Calculated properties

Formula & Space group & Case & Method & ¹¹B isotropic HFCC [MHz] & b(¹¹B) (A∥ = a + 2b) [MHz] & CQ(¹¹B) [MHz] & net unpaired spin inside the atomic Voronoi polyhedron [electrons] \\
\hline
boron nitride & No. 216 & defect pair of the N vacancy and a Si dopant on a B site, charge -1, spin 1/2, about C1 symmetry, nucleus: B with 4 N at 1.55 to 1.57 Å, 2.48 Å from the atom with the most spin & DD-PBE0 on HSE06 geometries & 13.2 & 1.90 & -0.13 & 0.015 \\